Calculated properties

When K2CePd3S6 [No. 69] is calculated with r2SCAN+rVV10, the electron density-of-states effective mass is 12 m_0, the effective density of states for electrons at T = 300 K is 1e+21 per cm³, the energy separation to the next conduction band is 0.00 eV, the valence-band hole effective mass is 3.5 m_0, the m*_DOS,h is 6.0 m_0 and the effective density of states for holes at T = 300 K is 3.7e+20 per cm³.

When MgFe(SeO4)2 [I-4m2] is calculated with r2SCAN+U, the electron density-of-states effective mass is 0.45 m_0, the effective density of states for electrons at T = 300 K is 7.5e+18 per cm³, the energy offset of the next same-spin conduction band is 1.23 eV, the valence-band hole effective mass is 37 m_0, the m*_DOS,h is 21 m_0 and the effective density of states for holes at T = 300 K is 2.4e+21 per cm³.

We ran DFT (r2SCAN) on Ca2CdO3 [Immm] and found that its electron density-of-states effective mass is 0.37 m_0, its effective density of states for electrons at T = 300 K is 5.6e+18 per cm³, its energy separation to the next conduction band is 3.15 eV, its valence-band hole effective mass is 1.6 m_0, its m*_DOS,h is 3.6 m_0 and its effective density of states for holes at T = 300 K is 1.7e+20 per cm³.

When As2Se3 [R-3m] is calculated with r2SCAN+rVV10, the electron density-of-states effective mass is 0.22 m_0, the effective density of states for electrons at T = 300 K is 2.6e+18 per cm³, the energy separation to the next conduction band is 0.29 eV, the valence-band hole effective mass is 0.36 m_0, the m*_DOS,h is 1.7 m_0 and the effective density of states for holes at T = 300 K is 5.5e+19 per cm³.

We ran DFT (r2SCAN) on BaSrGeO4 [P212121] and found that its electron density-of-states effective mass is 0.41 m_0, its effective density of states for electrons at T = 300 K is 6.6e+18 per cm³, its energy separation to the next conduction band is 0.95 eV, its valence-band hole effective mass is 5.8 m_0, its m*_DOS,h is 8.5 m_0 and its effective density of states for holes at T = 300 K is 6.2e+20 per cm³.

When Bi2Au5F21 [No. 2] is calculated with DFT (r2SCAN), the electron density-of-states effective mass is 2.3 m_0, the effective density of states for electrons at T = 300 K is 9e+19 per cm³, the energy separation to the next conduction band is 0.21 eV, the valence-band hole effective mass is 20 m_0, the m*_DOS,h is 12 m_0 and the effective density of states for holes at T = 300 K is 1.1e+21 per cm³.

We ran DFT (r2SCAN) on K2BrF8 [No. 12] and found that its electron density-of-states effective mass is 22 m_0, its effective density of states for electrons at T = 300 K is 2.6e+21 per cm³, its energy offset of the next same-spin conduction band is 1.69 eV, its spin splitting between the conduction band edges is 1.69 eV, its m*_DOS,h is 24 m_0 and its effective density of states for holes at T = 300 K is 3e+21 per cm³.

When CsBi4F13 [I-4] is calculated with DFT (r2SCAN), the electron density-of-states effective mass is 4.0 m_0, the effective density of states for electrons at T = 300 K is 2e+20 per cm³, the energy separation to the next conduction band is 0.35 eV, the valence-band hole effective mass is 7.7 m_0, the m*_DOS,h is 11 m_0 and the effective density of states for holes at T = 300 K is 9.4e+20 per cm³.

We ran DFT (r2SCAN) on Ca3N2 [Ia-3] and found that its electron density-of-states effective mass is 0.31 m_0, its effective density of states for electrons at T = 300 K is 4.4e+18 per cm³, its energy separation to the next conduction band is 1.16 eV, its valence-band hole effective mass is 8.2 m_0, its m*_DOS,h is 14 m_0 and its effective density of states for holes at T = 300 K is 1.3e+21 per cm³.

When La2MgCrO6 [No. 12] is calculated with r2SCAN+U, the electron density-of-states effective mass is 4.2 m_0, the effective density of states for electrons at T = 300 K is 2.1e+20 per cm³, the energy offset of the next same-spin conduction band is 1.42 eV, the valence-band hole effective mass is 3.7 m_0, the m*_DOS,h is 3.3 m_0 and the effective density of states for holes at T = 300 K is 1.5e+20 per cm³.

We ran DFT (r2SCAN) on Rb3KTl2H6 [No. 164] and found that its electron density-of-states effective mass is 0.64 m_0, its effective density of states for electrons at T = 300 K is 1.3e+19 per cm³, its energy separation to the next conduction band is 1.13 eV, its valence-band hole effective mass is 0.75 m_0, its m*_DOS,h is 0.86 m_0 and its effective density of states for holes at T = 300 K is 2e+19 per cm³.

We ran r2SCAN+rVV10 on Na3TbEr2Te6 [No. 12] and found that its electron density-of-states effective mass is 1.3 m_0, its effective density of states for electrons at T = 300 K is 3.5e+19 per cm³, its energy separation to the next conduction band is 0.33 eV, its valence-band hole effective mass is 0.51 m_0, its m*_DOS,h is 1.0 m_0 and its effective density of states for holes at T = 300 K is 2.7e+19 per cm³.

When Al2VCl8 [C2/c] is calculated with r2SCAN+U+rVV10, the electron density-of-states effective mass is 13 m_0, the effective density of states for electrons at T = 300 K is 1.2e+21 per cm³, the energy offset of the next same-spin conduction band is 0.01 eV, the m*_DOS,h is 20 m_0, the effective density of states for holes at T = 300 K is 2.2e+21 per cm³ and the VB1–VB2 splitting in the spin channel of the VBM is 0.04 eV.

We ran r2SCAN+U on CsMnTiOF5 [Imma] and found that its electron density-of-states effective mass is 10 m_0, its effective density of states for electrons at T = 300 K is 8.4e+20 per cm³, its energy offset of the next same-spin conduction band is 0.00 eV, its valence-band hole effective mass is 15 m_0, its m*_DOS,h is 10 m_0 and its effective density of states for holes at T = 300 K is 8.2e+20 per cm³.

When Li4CuO3 [Cc] is calculated with DFT (r2SCAN), the electron density-of-states effective mass is 19 m_0, the effective density of states for electrons at T = 300 K is 2.1e+21 per cm³, the energy offset of the next same-spin conduction band is 0.01 eV, the valence-band hole effective mass is 4.0 m_0, the m*_DOS,h is 6.4 m_0 and the effective density of states for holes at T = 300 K is 4.1e+20 per cm³.

When MgSc2SnO6 [R3] is calculated with DFT (r2SCAN), the electron density-of-states effective mass is 0.59 m_0, the effective density of states for electrons at T = 300 K is 1.1e+19 per cm³, the energy separation to the next conduction band is 1.33 eV, the valence-band hole effective mass is 4.6 m_0, the m*_DOS,h is 16 m_0 and the effective density of states for holes at T = 300 K is 1.5e+21 per cm³.